At the r2SCAN level, the (100) surface of Nb3Cr3N in Fd-3m (ending in half a plane of Cr2N2 over 2 Cr) shows an out-of-plane displacement of outer chromium atoms (positive away from the slab centre) of -0.09 Å and an out-of-plane displacement of outer nitrogen atoms (positive away from the slab centre) of -0.27 Å. At the r2SCAN level, Al4GeO8(001) surface in C2/m, No. 12 (top layer O, then Al, from the bulk band edges) shows an EA of 3.58 eV. At the r2SCAN with HSE06 band edges level, a vacant O site (Va_O) in B2O3-II (Wyck. 4a, frac. coords. 0 0.25 0.93) (remark: further charges may be stable) shows an unpaired electron count at charge +2 of 0.00, an unpaired electron count at charge 0 of 0.00 and an unpaired electron count at charge -1 of 1. According to HSE06, a Rh dopant on an Al site (Rh_Al) in α-Al2O3 has a 0–0 transition energy for hole capture starting from charge state -1 of 5.38 eV, a lattice relaxation energy for hole capture by the -1 charge state of 1.52 eV, an average vibrational quantum for hole capture by a center of charge -1 of 79 meV, a HR factor S, lower limit (h⁺ capture, charge state -1) of 19.3, a classical barrier for nonradiative hole capture in charge state -1 of 2.44 eV and an Eem (radiative h⁺ capture, initial charge -1) of 3.86 eV. According to r2SCAN, the (10-10) surface of Sr9In3O2 in P-3m1 (ending in half a plane of Sr over Sr) has a surface formation energy of 0.53 J/m2. At the r2SCAN+rVV10 with HSE06 band edges level, a F dopant on a S site (F_S) in Ba3ThSe5S2 in Imm2, No. 44 shows a photoluminescence linewidth at 300 K for recombination of a conduction-band electron with the defect in charge state 0 of 0.46 eV. According to r2SCAN+rVV10, AgTe3(110) surface in Im-3m, No. 229 (top layer AgTe, then 2 Te) has a work function of 4.50 eV. According to r2SCAN, orthorhombic NiGe(011) surface (top layer Ge, then Ni) has a direction-averaged surface stress (tensile positive) of 0.5 N/m. At the HSE06 level, the (100) surface of BaTi2O5 in Pnma (ending in Ba over O and O, from the bulk band edges) shows an EA of 1.14 eV. According to HSE06, a chemically disordered alloy of Y0.625La0.375VO4 in I41/amd, No. 141 has a theoretical Eg of 4.51 eV. According to r2SCAN+rVV10, SrAs(10-10) surface in P-62m, No. 189 (top layer Sr, then 2 As, Sr and Sr2As2) has a work function of 2.76 eV. At the r2SCAN with HSE06 band edges level, a Mg dopant on an In site (Mg_In) in InGaO3 in R-3, No. 148 shows an unpaired electron count at charge +1 of 0.00, an unpaired electron count at charge 0 of 1 and an unpaired electron count at charge -1 of 0.00. At the r2SCAN level, W2CoB2(011) surface in Immm, No. 71 (top layer half a plane of Co, then WB) shows a work function of 4.53 eV. According to r2SCAN with HSE06 band edges, N on S's site in Ag2Al2Se3S in C2 (in the growth that favours it most) (remark: further charges may be stable) has a formation energy in the +1 charge state with the Fermi level at the valence band maximum of 3.17 eV and a formation energy in the -1 charge state with the Fermi level at the valence band maximum of 3.22 eV. At the HSE06 level, the (010) surface of Fe3(PO4)2·8H2O in C2/m (ending in 2 H over 2 O and 2 H, from the bulk band edges) shows an EA of 0.60 eV. According to r2SCAN+rVV10, a small electron polaron in C12H10Dy2O16 in P-1, No. 2 (remark: the carrier may be free) has an energy gain upon self-trapping of 0.97 eV, a level position below the CBM of 2.10 eV and a lattice distortion energy of 1.13 eV.